Calculated properties

r2SCAN predicts that the (20-21) surface of V2Mn3Ga [P-3m1] has a γ<sub>surf</sub> of 2.01 J/m^2.

r2SCAN gives the (11-20) surface of wurtzite CdO [P63mc] a γ<sub>surf</sub> of 0.96 J/m^2. In the lab, CdO (Fm-3m) shows a mean surface energy of 0.5 J/m² (rough surface enthalpy from heat of dissolution of powder, heat of solution calorimetry).

r2SCAN predicts that L12 CrPt<sub>3</sub> (111) has a γ<sub>surf</sub> of 1.85 J/m^2.

PBEsol gives Zr<sub>4</sub>CrCo<sub>3</sub>As<sub>4</sub> (001) [Pm] a γ<sub>surf</sub> of 2.07 J/m^2.

r2SCAN predicts that the (331) surface of Ra2Ge [Fm-3m] has a γ<sub>surf</sub> of 0.39 J/m^2.

r2SCAN predicts that HfTi<sub>7</sub> (21-30) [P-6m2] has a γ<sub>surf</sub> of 2.10 J/m^2.

r2SCAN gives Nb<sub>3</sub>Mn<sub>3</sub>ZnSi<sub>2</sub> (101) [Pnma] a γ<sub>surf</sub> of 2.39 J/m^2.

r2SCAN gives Ti<sub>3</sub>Mn<sub>2</sub>Si<sub>3</sub> (0001) [P6<sub>3</sub>/mcm] a γ<sub>surf</sub> of 2.05 J/m^2.

r2SCAN gives spinel V<sub>3</sub>O<sub>4</sub> (100) (remark: may be polar) a γ<sub>surf</sub> of 1.47 J/m^2.

r2SCAN predicts that the (011) surface of Ca2RuSbO7 [Imma] (remark: may be polar) has a γ<sub>surf</sub> of 1.40 J/m^2.

r2SCAN predicts that the (100) surface of FeCo2Rh2 [P4/m] has a γ<sub>surf</sub> of 2.31 J/m^2.

r2SCAN predicts that the (211) surface of Mn2RhO6 [P42/mnm] has a γ<sub>surf</sub> of 1.58 J/m^2.

r2SCAN+rVV10 gives the (011) surface of pentahydrite (MgSO<sub>4</sub>·5H<sub>2</sub>O) a γ<sub>surf</sub> of 0.33 J/m^2.

r2SCAN gives the (210) surface of dry ice (carbon dioxide) a γ<sub>surf</sub> of 0.07 J/m^2.

r2SCAN+U predicts that the (10-2) surface of NaBaCr2F9 [P21/c] (remark: perhaps lowered by a distortion) has a γ<sub>surf</sub> of 0.60 J/m^2.

r2SCAN gives Be<sub>23</sub>Si<sub>5</sub>N<sub>22</sub> (100) [Pm] a γ<sub>surf</sub> of 1.90 J/m^2.

r2SCAN gives MgZn<sub>7</sub>Co<sub>16</sub>S<sub>32</sub> (111) [P-43m] (nonmagnetic calculation) (remark: may be polar) a γ<sub>surf</sub> of 1.20 J/m^2.

r2SCAN+rVV10 predicts that the (01-11) surface of CuSbSe<sub>2</sub> (copper antimony diselenide) [P3m1] has a γ<sub>surf</sub> of 0.36 J/m^2.

r2SCAN gives Fe<sub>3</sub>CoAl<sub>4</sub> (103) [P4/mmm] a γ<sub>surf</sub> of 2.24 J/m^2.

r2SCAN predicts that the (100) surface of MnPdPt2 [P4/mmm] has a γ<sub>surf</sub> of 1.98 J/m^2.

r2SCAN gives the (010) surface of Ga<sub>2</sub>O<sub>3</sub> (gallium sesquioxide) [Fddd] a γ<sub>surf</sub> of 0.90 J/m^2.

r2SCAN+U predicts that Fe<sub>2</sub>O(O<sub>2</sub>)<sub>2</sub> (112) [Imm2] has a γ<sub>surf</sub> of 0.14 J/m^2.

r2SCAN gives Cs<sub>6</sub>CaSn<sub>8</sub> (111) [Pa-3] a γ<sub>surf</sub> of 0.13 J/m^2.

r2SCAN+U predicts that CuNi<sub>4</sub>O<sub>5</sub> (310) [I4/m] has a γ<sub>surf</sub> of 0.90 J/m^2.